Computed values

Within r2SCAN meta-GGA, the (001) surface of LiY2Mg2AlB12 in Pnma is found to have a surface energy of 2.1 J m-2.
orthorhombic Mg$_{2}$MnCu$_{3}$Sb$_{2}$As in Imm2 (double counting: fixed, bands: r2scan, kelvin: 600) was studied in r²SCAN+DMFT at 600 K with a fixed double counting, paramagnetic, with an assumed rate for phonons (remark: sensitive to the assumed scattering), where its DFT+DMFT thermopower S(600 K) equals 69 μV K⁻¹.
rhombohedral CdHfN$_{2}$ in R-3m (temperature: 300) was studied in Boltzmann equation in PET-MAD, on a structure that the potential relaxed and DFT didn't, where its coherence fraction κ$_{C}$/κ$_{L}$ at 300 K (MLIP, BTE) equals 2.94 %, its four-phonon scattering fraction for heat-carrying phonons at 300 K (BTE, MLIP) equals 8.6 %, its Λ$_{50}$ at 300 K (phonon BTE, MLIP) equals 19.3 nm, its phonon thermal conductivity along a at 300 K from the BTE with MLIP force constants equals 11.48 W m⁻¹ K⁻¹, its lattice thermal conductivity along the b axis at 300 K from the Boltzmann transport equation with a machine-learning potential equals 11.48 W m⁻¹ K⁻¹ and its MLIP-based BTE lattice thermal conductivity along c at 300 K equals 5.94 W m⁻¹ K⁻¹.
The (20-23) surface of HfZrB4 in P6/mmm was studied in r2SCAN meta-GGA, where its surface energy equals 3.3 J m-2.